[MS-PBEl] Mg6Ga2N [Fm-3m], (111) surface, 14.9 Å film: work function = 3.8 eV
[r²SCAN+D3(BJ)] Nb2ScB6 [P6/mmm, No. 191], (10-10) facet, 13.9 Å thick layer: work function = 4.9 eV
[DFT (PBEsol)] Au2Pd8Te [C2/m, No. 12], (110) facet, 7.8 Å thick layer: work function = 5.0 eV
[r²SCAN+SOC] LaAuIn [Pnma], (110) surface, 8.1 Å film: work function = 3.3 eV
[r²SCAN+D3(BJ)] Al2ScSi [I-4m2, No. 119], (100) facet, 7.7 Å thick layer: work function = 3.9 eV
[HSE06 hybrid DFT] Mo3MnAl2C2 [P3m1], (11-20) surface, 4.4 Å film (remark: doubtful): work function = 4.0 eV
[vdW-DF] Pt2V3Nb3 [R32, No. 155], (10-10) facet, 6.1 Å thick layer: work function = 3.6 eV
[r2SCAN meta-GGA] Sn2In3Ca3 [Cmcm, No. 63], (110) facet, 8.7 Å thick layer: work function = 3.9 eV
[HSE06 hybrid DFT] Ni5Pt6P [Immm, No. 71], (001) facet, 11.5 Å thick layer (remark: doubtful): work function = 4.9 eV
[HISS] CuAgMg4 [I422, No. 97], (100) facet, 9.7 Å thick layer: work function = 3.5 eV
[HSEsol] ZrMgSb, (100)-oriented film, about 11 Å thick, orientation given in the ordered crystal's axes, with cadmium in place of the outermost magnesium: work function = 4.2 eV
[r2SCAN meta-GGA] AlNiCa [Pbcm, No. 57], (010) facet, 3.7 Å thick layer: work function = 2.4 eV
[r²SCAN+SOC] NbWMo2 [Immm], (100) surface, 6.3 Å film: work function = 4.0 eV
[r2SCAN meta-GGA] WMo2O8 [P-3m1], sheet, 2 layers: work function = 6.0 eV
[DFT (PBEsol)] Cu2GdSi2 [I4/mmm, No. 139], (100) facet, 4.0 Å thick layer: work function = 4.1 eV
[DFT (PBEsol)] OsTaSb, (110)-oriented film, about 13 Å thick, orientation given in the ordered crystal's axes, with phosphorus in place of the outermost antimony: work function = 4.2 eV
[HSE06 hybrid DFT] GaPtV [I4mm, No. 107], (110) facet, 5.9 Å thick layer: work function = 4.3 eV
[MS0] FrRbO4 [C2/m], (010) surface, 8.5 Å film: work function = 3.7 eV
[r2SCAN meta-GGA] YbFe4Ge2 [P42/mnm], (100) surface, 3.5 Å film: work function = 4.3 eV
[r2SCAN meta-GGA] Ti7Ni6 [R-3m], (10-11) surface, 8.2 Å film: work function = 3.9 eV
[EV93] YScRhPt [P4mm], (110) surface, 11.7 Å film: work function = 3.1 eV
[HSE06 hybrid DFT] L12 Cu3Au, (311) facet, 6.7 Å thick layer: work function = 4.4 eV
[DFT (PBEsol)] Zr2BN [Cmcm, No. 63], (001) facet, 4.8 Å thick layer: work function = 3.4 eV
[rVV10] TaZr4S10 [C2/m, No. 12], isolated sheet, layer count 2: work function = 5.5 eV